Calculated properties

crystal	symmetry	method	result
CaCe2Se4	I-42d	r²SCAN+rVV10 shifted to the HSE06 gap	ordinary-ray index of refraction at a wavelength of 589 nm 2.68; c-axis refractive index at 589 nm 2.70
Nb3SiP6O24	R3	r²SCAN shifted to the HSE06 gap	ordinary-ray index of refraction at a wavelength of 589 nm 1.67; c-axis refractive index at 589 nm 1.35
UTl4Se5	I4/m	r²SCAN+rVV10 shifted to the HSE06 gap	ordinary-ray index of refraction at a wavelength of 589 nm 3.79; c-axis refractive index at 589 nm 3.90
Ag2BaGeSe2S2	C2	r²SCAN+rVV10 shifted to the HSE06 gap	index of refraction at 589 nm approximately perpendicular to the bc-plane 2.59; n(589 nm) at 10° from c 2.81; real part of the refractive index for E ∥ b at 589 nm 2.82
Rb3CaPb2Br9	P-3m1	r²SCAN+rVV10 shifted to the HSE06 gap	ordinary-ray index of refraction at a wavelength of 589 nm 1.96; c-axis refractive index at 589 nm 1.97
NbFeMg30O32	P4/mmm	r²SCAN+U shifted to the HSE06 gap	ordinary-ray index of refraction at a wavelength of 589 nm 1.86; c-axis refractive index at 589 nm 1.75
Li2PdS2O8	P-1	r²SCAN shifted to the HSE06 gap	n(589 nm) at 17° from c 1.64; index of refraction at 589 nm along a principal axis tilted 29° from b 1.82; refractive index at 589 nm for light polarized at 18° to a 1.88
MoRb2O2F4	Ama2	r²SCAN shifted to the HSE06 gap	a-axis refractive index at 589 nm 1.79; real part of the refractive index for E ∥ b at 589 nm 1.59; c-axis refractive index at 589 nm 1.70